| compound | space group | method | result |
|---|---|---|---|
| ZrVCoSi2 | I-4m2 | r2SCAN | electronic density of states near the Fermi level (within about 0.4 eV) 0.506 states/eV per atom; spin polarization near EF 42.42 %; highest Gamma-point phonon wavenumber of the calculated cell 500.7 cm⁻¹; max. atomic spin moment ms 1.430 μB |
| TiMoN | P4/nmm | BEEF-vdW | electronic density of states near the Fermi level (within about 0.4 eV) 0.580 states/eV per atom |